Within r2SCAN meta-GGA, a neutral Sn vacancy (site 3 of 3) in Sn3Ge7Si6 (Cm) (32-atom cell) is found to have a density of states within about 0.4 eV of the Fermi level of 0.131 states/eV per atom.
Within MACE-MPA-0+D3(BJ) (machine-learned potential), Sn₂GeSiO₈ (Imm2, no. 44) is found to have a volume of 10.5 Å³/atom.